Computed values

| formula | symmetry | theory | formation energy [eV/atom] |
|---|---|---|---|
| La2Y2Ge2O | I4/mmm | r2SCAN | -1.59 |
| TaW2Co12 | I4/m | PET-OMat-S (machine-learned potential) | -0.01 |